Calculated properties

When solid Ir(cod)(C5H6B) (C5H6B has SMILES B1C=CC=C[CH-]1) (molecular crystal, space group P21/c, 4 formula units per primitive cell, hypothetical packing copied from the Rh analogue, an ordered model of a disordered crystal) is calculated with rev-vdW-DF2, the average Ir-B bond distance is 2.371 angstrom, the average Ir-C bond distance is 2.232 angstrom, the shortest intermolecular H···H distance is 2.01 angstrom, the closest approach of carbon and hydrogen atoms in different molecules is 2.76 angstrom and the closest approach of boron and hydrogen atoms in different molecules is 3.03 angstrom.